Simulation summary

α-cristobalite SiO2(101) with 2.4 OSiMe3 and 2.4 OH per nm², etch step (*O)Si(CH3)3 + HCl(g) → (*O)SiCl(CH3)2 + CH4(g) (HCl replacing CH3), 1.63 nm² cell
functional: rev-vdW-DF2//r2SCAN+rVV10
remark: r2SCAN+rVV10 missed its lab check on barriers
activation energy Ea, referenced to the adsorbed state: 1.74 eV
saddle-point energy relative to the separated reactants: 1.29 eV
activation energy of the reverse reaction, measured from the adsorbed products: 2.62 eV
effective barrier including desorption, defined as the largest rise from any state to a later state: 1.74 eV

Cu₂O(100) with bridging OH at an areal density of 5.6/nm², standing in for copper's native oxide, reaction Ru(EtCp)(NC4H4) → C11H12NRu* + H* (by C-H scission; Ru(EtCp)(NC4H4) = (ethylcyclopentadienyl)(pyrrolyl)ruthenium), 1.43 nm² cell
functional: HSE06-D3(BJ)//r2SCAN+rVV10
remark: r2SCAN+rVV10 missed its lab check on barriers
activation energy Ea referenced to the adsorbed state: 1.74 eV
ΔE‡ relative to the separated reactants: 0.46 eV

amorphous TiO₂ with 4.1 OH/nm², reaction AcOH → OAc* + H* (by O-H scission; AcOH = acetic acid), 1.46 nm² cell
functional: rev-vdW-DF2//r2SCAN+rVV10
remark: r2SCAN+rVV10 missed its lab check on barriers; one patch of a glass that a learned potential made
activation energy Ea referenced to the adsorbed state: 0.22 eV
ΔE‡ relative to the separated reactants: -0.95 eV

Si(111), with one H on each top Si atom, etch step (*Si)2SiF2 + HCl(g) → (*Si)SiClF2 + *SiH (HCl breaking the Si-Si back bond; once the site has reacted with 1 HF), 1.15 nm² cell
functional: ωB97M-V//r2SCAN+rVV10 with a CCSD(T) cluster correction
remark: r2SCAN+rVV10 missed its lab check on barriers
activation energy Ea, referenced to the adsorbed state: 1.80 eV
saddle-point energy relative to the separated reactants: 1.61 eV
reverse barrier: 2.33 eV

amorphous Al₂O₃ with 7.2 OH/nm², reaction C3H7O* + H* → iPrOH at a full inhibitor layer of isopropanol (bound by iPrOH + OH* → C3H7O* + H2O; 3.6 per nm²), 1.11 nm² cell
functional: r2SCAN+rVV10
remark: this method missed its lab check on layers' densities and losses; one patch of a glass that a learned potential made; the slab has a lower form
energy barrier: 0.80 eV
reaction energy before product desorption: 0.35 eV
reaction energy with products at infinite separation: 1.32 eV
reaction energy for desorption of the gaseous product: 0.97 eV

(0001)-oriented Ru surface carrying 25% of a monolayer of O in hcp hollows with 2×2 ordering, reaction Pt(MeCp)Me3 → C9H15Pt* + H* (dissociative adsorption), 1.01 nm² cell
functional: rev-vdW-DF2//r2SCAN+rVV10
remark: r2SCAN+rVV10 missed its lab check on barriers
Ea (relative to the adsorbed state): 0.97 eV
ΔETS with reactants at infinite separation as reference: -0.04 eV
reverse barrier: 0.17 eV
effective energy barrier (largest climb from any state to any later state on the path): 0.97 eV

hydroxylated monoclinic ZrO2(-111), with 4.5 bridging OH per nm², reaction O-H* + Zr(NMe2)4 → O-Zr(NMe2)3* + HNMe2 (first ligand exchange), 1.33 nm² cell
functional: r2SCAN+rVV10
remark: this method missed its lab check on barriers; a higher saddle may lie on the way; a lower path may exist
Ea (relative to the adsorbed state): 0.47 eV
ΔETS with reactants at infinite separation as reference: -2.60 eV
reverse reaction barrier relative to the adsorbed product state: 0.75 eV
energetic span of the reaction path, desorption included (largest rise from any state to a later one): 0.73 eV

amorphous Si3N4 with 4.3 NH2 and 4.3 NH per nm², reaction iPrOH → OiPr* + H* (by O-H scission, opening one of the surface's Si-N bonds; iPrOH = isopropanol), 1.16 nm² cell
functional: ωB97M-V//r2SCAN+rVV10
remark: r2SCAN+rVV10 missed its lab check on barriers; its edge-sharing tetrahedra may be unusually reactive; one patch of a glass that a learned potential made; the slab has a lower form
activation energy Ea referenced to the adsorbed state: 1.37 eV
ΔE‡ relative to the separated reactants: 0.49 eV

(010) facet of YF₃, ligand transfer F* + SiCl2(CH3)2 → Cl* + SiFCl(CH3)2, which hands Cl to a top Y atom (originally bonded to 8 F), 1.66 nm² cell
functional: ωB97M-V//r2SCAN+rVV10
remark: r2SCAN+rVV10 missed its lab check on barriers; a higher saddle may lie on the way; the saddle covers only a later part of the step
activation energy Ea, referenced to the adsorbed state: 0.57 eV
saddle-point energy relative to the separated reactants: -0.05 eV
effective barrier including desorption, defined as the largest rise from any state to a later state: 0.77 eV

aminated monoclinic HfO2(001), with 3.8 bridging NH2 and 3.8 bridging OH per nm², reaction N-H* + HfCl4 → N-HfCl3* + HCl (first ligand exchange), 1.06 nm² cell
functional: ωB97M-V//r2SCAN+rVV10
remark: r2SCAN+rVV10 missed its lab check on barriers; other bonds change too
Ea (relative to the adsorbed state): 1.96 eV
ΔETS with reactants at infinite separation as reference: -0.64 eV
reverse reaction barrier relative to the adsorbed product state: 0.15 eV
energetic span of the reaction path, desorption included (largest rise from any state to a later one): 2.19 eV

clean TiN(100), reaction MoF6 → MoF6* (between the inhibitors) at a full inhibitor layer of ethanol (bound by EtOH → C2H5O* + ½ H2; 6.7 per nm²), 1.78 nm² cell
functional: r2SCAN+rVV10
remark: not checked against measurements; its electronic state is in doubt; the adsorbed precursor is ionized, so this holds only at about one per cell; the top may be a constrained point on the way into the layer
activation energy Ea referenced to the adsorbed state: 0.89 eV

H-covered Si(001)-2×1, with its top layer of Ge, reaction H* + H* → H2(g) (recombinative desorption) with one atom from each of two neighbouring top atoms that aren't dimerised (GeH-H and GeH-H), 2.36 nm² cell
functional: HSE06-D3(BJ)//r2SCAN+rVV10 with a ωB97M-V cluster correction
remark: r2SCAN+rVV10 missed its lab check on barriers; a lower path may exist
energy barrier: 2.25 eV
reverse reaction barrier relative to the adsorbed product state: 2.28 eV

otherwise H-capped (0001) surface of the 4H polytype of SiC, reaction CH3* + H* → CH2* + H2(g) (elimination from an adsorbed fragment; the group's H leaves with the other site's H, and its C atom bonds to that site) at two neighbouring top atoms (Si-CH3 and Si-H), 0.98 nm² cell
functional: r2SCAN+rVV10
remark: not checked against measurements
energy barrier: 3.83 eV
reverse barrier height measured from the adsorbed product state: 1.16 eV

amorphous Ta₂O₅ with 4.7 OH/nm², reaction C4H10O3P* + H2 → BuPO3H2 + H* at a full inhibitor layer of butylphosphonic acid (bound by BuPO3H2 + OH* → PC4H10O3* + H2O; 4.7 per nm²), 1.27 nm² cell
functional: ωB97M-V//r2SCAN+rVV10
remark: r2SCAN+rVV10 missed its lab check on layers' densities and losses; one patch of a glass that a learned potential made; the reference surface relaxed to a lower form; the slab has a lower form
activation energy Ea referenced to the adsorbed state: 1.11 eV
ΔE‡ relative to the separated reactants: 0.92 eV
ΔE_rxn (separated reactants → adsorbed products): 0.75 eV
reaction energy from the separated reactants to the separated products: 2.77 eV
reaction energy for desorption of the gaseous product: 2.02 eV

vitreous Al₂SiO₅, reaction Si-O + NH3 → Si-NH2 + H-O of one molecule with one Si-O bond, at one 1.57 Å bond picked as typical, with the attacked Si bonded to 4 O, and the leaving O to 1 Si and 1 Al at an angle of 162° to the bond
functional: PBE0-D3(BJ) on r2SCAN+rVV10 geometries
remark: barely checked against measurements; a learned potential made the glass; other bonds change too; probably about 0.2 eV too low, to judge by coupled cluster on molecules; the search is unsure in glasses with a metal; includes the molecule's move from another atom, where it may react more easily; the attacked bond doesn't fully break
activation energy relative to the molecule's lowest-energy state next to the bond: 3.78 eV

vitreous Si₄O₅N₂, reaction Si-O + H2O → Si-OH + H-O of one molecule with one Si-O bond, at the bond with the lowest transition state found
functional: r2SCAN+rVV10
remark: barely checked against measurements; a learned potential made the glass; probably about 0.2 eV too low, to judge by coupled cluster on molecules
activation energy relative to the molecule's lowest-energy state next to the bond: 0.26 eV